{"formula": "Cs2NbO3F", "sg": "I4mm", "xc": "DFT-LDA", "calculated energy band gap [eV]": 1.52}